DFT results

LDA+U run on CrFO4P [C2/c, #15] finished: largest atomic spin magnetic moment = 2.122 Bohr magnetons